DFT results

SrZrPt2Zn2 (P-3m1) was studied in r²SCAN, where its Sr 4d PDOS at E_F (states/eV/Sr atom) equals 0.55, its Zr 4d PDOS at E_F (states/eV/Zr atom) equals 1.19, its Pt 5d PDOS at E_F (states/eV/Pt atom) equals 0.23 and its Zn 3d PDOS at E_F (states/eV/Zn atom) equals 0.010.
BaSrZnGe (F-43m, No. 216) was studied in r²SCAN, where its Ba 5d PDOS at E_F (states/eV/Ba atom) equals 0.049, its Sr 4d PDOS at E_F (states/eV/Sr atom) equals 0.037, its Zn 3d PDOS at E_F (states/eV/Zn atom) equals 0.00, its Ge 4s PDOS at E_F (states/eV/Ge atom) equals 0.014 and its Ge 4p PDOS at E_F (states/eV/Ge atom) equals 0.079.
Ti5NbSn2 (I4/mmm) was studied in r²SCAN, where its Ti 3d PDOS at E_F (states/eV/Ti atom) equals 0.89, its Nb 4d PDOS at E_F (states/eV/Nb atom) equals 0.53, its Sn 5s PDOS at E_F (states/eV/Sn atom) equals 0.004 and its Sn 5p PDOS at E_F (states/eV/Sn atom) equals 0.079.
Ca8PdGa2 (C2/m, No. 12) was studied in r²SCAN, where its Ca 3d PDOS at E_F (states/eV/Ca atom) equals 0.56, its Pd 4d PDOS at E_F (states/eV/Pd atom) equals 0.066, its Ga 4s PDOS at E_F (states/eV/Ga atom) equals 0.020 and its Ga 4p PDOS at E_F (states/eV/Ga atom) equals 0.74.
Y3Ir2PdIn2Sn (Amm2) was studied in r²SCAN, where its Sn 5p PDOS at E_F (states/eV/Sn atom) equals 0.61.
ZrNb4Mo (C2/m) was studied in r²SCAN, where its Zr 4d PDOS at E_F (states/eV/Zr atom) equals 0.90, its Nb 4d PDOS at E_F (states/eV/Nb atom) equals 1.14 and its Mo 4d PDOS at E_F (states/eV/Mo atom) equals 0.70.
Mg3Ag5Sn (P6_3/mcm, No. 193) was studied in r²SCAN, where its Ag 4d PDOS at E_F (states/eV/Ag atom) equals 0.028, its Sn 5s PDOS at E_F (states/eV/Sn atom) equals 0.082 and its Sn 5p PDOS at E_F (states/eV/Sn atom) equals 0.27.
Within r²SCAN, Ba3PtIn2 (C2/c, No. 15) is found to have a Ba 5d PDOS at E_F (states/eV/Ba atom) of 0.59, a Pt 5d PDOS at E_F (states/eV/Pt atom) of 0.19, an In 5s PDOS at E_F (states/eV/In atom) of 0.024 and an In 5p PDOS at E_F (states/eV/In atom) of 0.88.
AgTe2Se3 (Immm, No. 71) was studied in r²SCAN+rVV10, where its Ag 4d PDOS at E_F (states/eV/Ag atom) equals 0.21, its Te 5s PDOS at E_F (states/eV/Te atom) equals 0.020, its Te 5p PDOS at E_F (states/eV/Te atom) equals 0.40 and its Se 4p PDOS at E_F (states/eV/Se atom) equals 0.43.
Within r²SCAN+U, Sr2LaTi2O7 (Cm) is found to have a Sr 4d PDOS at E_F (states/eV/Sr atom) of 0.007, a La 5d PDOS at E_F (states/eV/La atom) of 0.018, a La 4f PDOS at E_F (states/eV/La atom) of 0.017, a Ti 3d PDOS at E_F (states/eV/Ti atom) of 0.28 and an O 2p PDOS at E_F (states/eV/O atom) of 0.011.
La8IrIn2 (C2/m) was studied in r²SCAN, where its La 5d PDOS at E_F (states/eV/La atom) equals 0.96, its La 4f PDOS at E_F (states/eV/La atom) equals 0.12, its Ir 5d PDOS at E_F (states/eV/Ir atom) equals 0.33, its In 5s PDOS at E_F (states/eV/In atom) equals 0.018 and its In 5p PDOS at E_F (states/eV/In atom) equals 0.21.
Bi3In3S8 (R-3m, No. 166) was studied in r²SCAN+rVV10, where its Bi 6s PDOS at E_F (states/eV/Bi atom) equals 0.005, its Bi 6p PDOS at E_F (states/eV/Bi atom) equals 0.17, its In 5s PDOS at E_F (states/eV/In atom) equals 0.33, its In 5p PDOS at E_F (states/eV/In atom) equals 0.096 and its S 3p PDOS at E_F (states/eV/S atom) equals 0.10.
Within r²SCAN+rVV10, Y4GeSbTe2 (P2/m, No. 10) is found to have a Te 5p PDOS at E_F (states/eV/Te atom) of 0.056.
Within r²SCAN+rVV10, Sr8Bi5Sb (I-4, No. 82) is found to have a Sr 4d PDOS at E_F (states/eV/Sr atom) of 0.34, a Bi 6s PDOS at E_F (states/eV/Bi atom) of 0.006, a Bi 6p PDOS at E_F (states/eV/Bi atom) of 1.43, a Sb 5s PDOS at E_F (states/eV/Sb atom) of 0.008 and a Sb 5p PDOS at E_F (states/eV/Sb atom) of 0.92.
CaTiIr2Ga (I-4m2, No. 119) was studied in r²SCAN, where its Ca 3d PDOS at E_F (states/eV/Ca atom) equals 0.22, its Ti 3d PDOS at E_F (states/eV/Ti atom) equals 0.84, its Ir 5d PDOS at E_F (states/eV/Ir atom) equals 0.29, its Ga 4s PDOS at E_F (states/eV/Ga atom) equals 0.097 and its Ga 4p PDOS at E_F (states/eV/Ga atom) equals 0.22.
Ho3Pd4Ge4 (Immm, No. 71) was studied in r²SCAN, where its Ho 5d PDOS at E_F (states/eV/Ho atom) equals 0.65, its Pd 4d PDOS at E_F (states/eV/Pd atom) equals 0.42, its Ge 4s PDOS at E_F (states/eV/Ge atom) equals 0.023 and its Ge 4p PDOS at E_F (states/eV/Ge atom) equals 0.55.